revTPSS run on molybdenum disulfide (MoS2), neutral S vacancy in a sheet, biaxially strained in plane by +1.2%, supercell of 36 atoms, sulfur-rich (remark: doubtful: it includes the strain energy of another functional's geometry) finished: E_f = 3.0 eV
DFT-PBEsol run on Cd6SSe2Te3 (space group P3m1), neutral Cd vacancy (site 2 of 6), 36-atom cell, from the pure elements finished: E_f = 2.7 eV
PBE+D3(BJ) run on willemite-II silicon nitride, neutral interstitial H, supercell size: 28 atoms, chemical potential limit: N-rich (remark: doubtful: it includes the strain energy of another functional's geometry) finished: E_f = 3.0 eV
DFT-PBE run on Al2GaN3 (space group No. 156), neutral antisite Ga on the Al sublattice (site 1 of 2), 24-atom simulation cell, with respect to the elemental phases (remark: doubtful: it includes the strain energy of another functional's geometry) finished: E_f = 1.9 eV
SevenNet-l3i5+D3(BJ) (machine-learned potential) run on MgZn4O5 (space group Cm), neutral Zn vacancy (site 3 of 4), 30-atom cell, from the pure elements finished: E_f = 5.6 eV
PW91 run on Li2TaNbO6 (space group R3), neutral Li vacancy (site 2 of 2), 40-atom cell, from the pure elements (remark: doubtful: it includes the strain energy of another functional's geometry) finished: E_f = 5.1 eV
PET-OMat-S+D3(BJ) (machine-learned potential) run on GaGe2Te2Tl (space group No. 160), neutral antisite Ge on the Tl sublattice, 24-atom simulation cell, with respect to the elemental phases finished: E_f = -0.1 eV
PET-OMat-S (machine-learned potential) run on S3SeSnTi (space group No. 156), neutral S vacancy (site 2 of 3), 24-atom simulation cell, with respect to the elemental phases (remark: doubtful: it includes the strain energy of another functional's geometry) finished: E_f = 2.3 eV
PET-OMat-S (machine-learned potential) run on nickel (Ni), neutral interstitial N, 27-atom simulation cell, with respect to the elemental phases finished: E_f = 0.6 eV
PBE+D3(BJ) run on AsGeSe, neutral As vacancy in a sheet, 24-atom simulation cell, with respect to the elemental phases (remark: doubtful: it includes the strain energy of another functional's geometry) finished: E_f = 1.5 eV
PET-OMat-S (machine-learned potential) run on dihafnium sulfide (Hf2S) (space group No. 194), neutral S vacancy, supercell size: 24 atoms, chemical potential limit: S-rich finished: E_f = 4.2 eV
DFT-PBEsol run on ordered HgS0.5Se0.5 (space group No. 115), neutral Hg vacancy, 32-atom simulation cell, with respect to the elemental phases finished: E_f = 2.0 eV
DFT-PBE run on 2H-Si0.5Ge0.5, neutral antisite Ge on the Si sublattice, supercell size: 36 atoms, chemical potential limit: Ge-rich finished: E_f = 0.1 eV
SevenNet-l3i5 (machine-learned potential) run on ZrTiN2 (space group R-3m), neutral Zr vacancy, 28-atom cell, from the pure elements finished: E_f = 2.5 eV
DFT-PBEsol run on B4Co2FeNi (space group No. 38), neutral interstitial N, 24-atom simulation cell, with respect to the elemental phases finished: E_f = 3.8 eV
rev-vdW-DF2 run on CrS4Ta (space group No. 187), neutral S vacancy (next to 3 Ta), 24-atom simulation cell, with respect to the elemental phases finished: E_f = 2.9 eV
DFT-PBE run on 2H delafossite copper gallium oxide, neutral Cu vacancy, 32-atom simulation cell, with respect to the elemental phases (remark: doubtful: it includes the strain energy of another functional's geometry) finished: E_f = 0.9 eV
DFT-r2SCAN run on B4CoFeNi2 (space group No. 6), neutral antisite Ni on the B sublattice (site 3 of 4), 32-atom simulation cell, with respect to the elemental phases finished: E_f = 2.9 eV
revPBE run on CuAu-type In0.5Ga0.5As, neutral interstitial Li, 32-atom simulation cell, with respect to the elemental phases (remark: doubtful: it includes the strain energy of another functional's geometry) finished: E_f = 0.4 eV
PET-OMat-S (machine-learned potential) run on defect chalcopyrite zinc aluminum selenide, neutral Al vacancy (site 1 of 2), 35-atom simulation cell, with respect to the elemental phases finished: E_f = 3.9 eV
PBE+D3(BJ) run on SSe3TaW (space group No. 156), neutral S vacancy, 24-atom simulation cell, with respect to the elemental phases finished: E_f = 3.6 eV
DFT (LDA) run on IrRh2Al3 (space group Cmmm), neutral Al-on-Ir antisite, 24-atom cell, from the pure elements finished: E_f = 2.3 eV
DFT-PBEsol run on ordered AlSe0.5S0.5, neutral Al vacancy (next to 1 Al and 3 Se) in a sheet, 36-atom simulation cell, with respect to the elemental phases finished: E_f = 2.5 eV
PET-OMAD-S+D3(BJ) (machine-learned potential) run on trigonal Te (space group P3221), neutral Te vacancy, 27-atom cell, from the pure elements (remark: doubtful) finished: E_f = 1.1 eV [expt.: Te (P3121): vacancy formation energy 0.8 eV (single crystal, approximate, from quenched-in acceptor concentration attributed to vacancies, quenching)]
DFT-r2SCAN run on aluminum niobate (AlNbO4) (space group No. 119), neutral O self-interstitial, 30-atom simulation cell, with respect to the elemental phases finished: E_f = 1.3 eV
optB88-vdW run on AlAs3In2 (space group No. 119), neutral In vacancy, 30-atom simulation cell, with respect to the elemental phases (remark: doubtful: it includes the strain energy of another functional's geometry) finished: E_f = 2.8 eV
r²SCAN+rVV10 run on Bi3GeSbSe7 (space group No. 156), neutral antisite Ge on the Se sublattice (site 7 of 7), 36-atom simulation cell, with respect to the elemental phases finished: E_f = 2.4 eV
PET-OMat-S (machine-learned potential) run on W2B (space group I4/mcm), neutral W vacancy, under -2% of biaxial strain in the (001) plane, 24-atom cell, B-rich finished: E_f = 2.1 eV
SCAN run on GeSi2N4 (space group Cc), neutral Si vacancy (site 1 of 2), 28-atom cell, from the pure elements (remark: doubtful: it includes the strain energy of another functional's geometry) finished: E_f = 9.8 eV
MACE-MPA-0 (machine-learned potential) run on Ge2N8Si3Sn (space group No. 6), neutral Si vacancy (site 1 of 3), 28-atom simulation cell, with respect to the elemental phases finished: E_f = 7.0 eV
PET-OMAD-S (machine-learned potential) run on GeMoSi (space group No. 107), neutral Ge vacancy, 27-atom simulation cell, with respect to the elemental phases finished: E_f = 1.9 eV
DFT-r2SCAN run on WMoSeTe3 (space group P3m1), neutral Te vacancy (site 3 of 3), 24-atom cell, from the pure elements (remark: doubtful: it includes the strain energy of another functional's geometry) finished: E_f = 2.4 eV